Simulation summary

dissociation of adsorbed CO into adsorbed C and O atoms on Ir(111) with 7.8 preadsorbed CO per nm², 1.03 nm² of surface per periodic cell by harmonic transition-state theory on r2SCAN+rVV10//rev-vdW-DF2 (remark: the same calculation in rev-vdW-DF2 missed its lab check on clean surfaces' barriers; the layer rearranges into a higher form than its reference, and a lower one may exist) -> log10 of the forward rate constant in s⁻¹ at 200 °C -23.7, log10 of the forward rate constant in s⁻¹ at 300 °C -17.4, log10 of the forward rate constant in s⁻¹ at 400 °C -13.0, lg(k_rev/s⁻¹) at 300 °C, site-normalised, unit coverages -4.9, log10 of the reactive sticking probability at 300 °C, assuming no blocking by the layer -17.5
AlH2Cl(a) → AlHCl(a) + H(a) on RuAl(110)-Al/Ru by harmonic transition-state theory on RPBE//rev-vdW-DF2 -> log10 of the forward rate constant in s⁻¹ at 200 °C 12.3, log10 of the forward rate constant in s⁻¹ at 300 °C 12.4, log10 of the forward rate constant in s⁻¹ at 400 °C 12.5, common logarithm of the reaction probability per molecule striking the surface from the gas at 300 °C 0.0
the reaction MoH2(cyclo[C(CH2CH2)CHCHCHCH])(EtCp)* → MoH2(EtCp)* + cyclo[C(CH2CH2)CHCHCHCH]* on Mo(110) by harmonic transition-state theory on optB88-vdW//rev-vdW-DF2 (remark: the same calculation in rev-vdW-DF2 missed its lab check on barriers; an adsorbate's ring lies on the surface, and has nearly left its metal) -> log10 of the forward rate constant in s⁻¹ at 200 °C 10.3, log10 of the forward rate constant in s⁻¹ at 300 °C 10.8, log10 of the forward rate constant in s⁻¹ at 400 °C 11.1
CH3CH2I(ads) → CH3CHI(ads) + H(ads) on Ru(0001) with 1.3 nm⁻² of preadsorbed 1,5-cyclooctadiene, 1.59 nm² cell, cod: 1,5-cyclooctadiene by harmonic transition-state theory on RPBE//rev-vdW-DF2 (remark: a lower path, on which other bonds change too, may exist; may be too fast, as any rise to the separated fragments isn't counted; a reactant or product has no intact minimum; further bonds break past the saddle) -> log10 of the forward rate constant in s⁻¹ at 200 °C 3.4, log10 of the forward rate constant in s⁻¹ at 300 °C 5.0, log10 of the forward rate constant in s⁻¹ at 400 °C 6.1
the reaction MoF5* → MoF4* + F* on Si-terminated tetragonal MoSi2(112) precovered with 6.5 Cl per nm², 1.24 nm² cell by harmonic transition-state theory on rev-vdW-DF2 (remark: this method missed its lab check on clean surfaces' barriers; the surface itself rearranges; the layer rearranges into a higher form than its reference, and a lower one may exist; may include a further rebuilding of the surface; may be too fast, as any rise to the separated fragments isn't counted) -> log10 of the forward rate constant in s⁻¹ at 200 °C 6.1, log10 of the forward rate constant in s⁻¹ at 300 °C 7.0, log10 of the forward rate constant in s⁻¹ at 400 °C 7.6, log10 of the reactive sticking probability at 300 °C, assuming no blocking by the layer -0.6
the reaction Ni(acac)* → Ni(CH3C(O)CHC(CH2)O)* + H* on Al-terminated Ni2Al3(10-11), acac: acetylacetonate by harmonic transition-state theory on r2SCAN+rVV10//rev-vdW-DF2 (remark: the same calculation in rev-vdW-DF2 missed its lab check on barriers; the barrier may be too low, as DFT didn't follow the whole path) -> log10 of the forward rate constant in s⁻¹ at 200 °C 10.3, log10 of the forward rate constant in s⁻¹ at 300 °C 10.7, log10 of the forward rate constant in s⁻¹ at 400 °C 10.9, lg(k_rev/s⁻¹) at 300 °C, site-normalised, unit coverages 9.8
reaction CH3OH* → CH3* + OH* on Rh(111) precovered with 2.5 Me-amd per nm², 1.57 nm² cell, Me-amd: N,N'-dimethylacetamidinate by harmonic transition-state theory on optB88-vdW//rev-vdW-DF2 (remark: the same calculation in rev-vdW-DF2 missed its lab check on clean surfaces' barriers; the barrier may be too high, as the path starts above the reactants' lowest state) -> log10 of the forward rate constant in s⁻¹ at 200 °C -7.2, log10 of the forward rate constant in s⁻¹ at 300 °C -3.7, log10 of the forward rate constant in s⁻¹ at 400 °C -1.3, lg(k_rev/s⁻¹) at 300 °C, site-normalised, unit coverages -3.3, log10 of the reactive sticking probability at 300 °C, assuming no blocking by the layer -12.0
CHOH* → CH* + OH* on the Al/Cu-terminated θ-CuAl2(101) surface by harmonic transition-state theory on rev-vdW-DF2 (remark: this method missed its lab check on barriers) -> log10 of the forward rate constant in s⁻¹ at 200 °C 10.2, log10 of the forward rate constant in s⁻¹ at 300 °C 10.8, log10 of the forward rate constant in s⁻¹ at 400 °C 11.2, lg(k_rev/s⁻¹) at 300 °C, site-normalised, unit coverages -2.2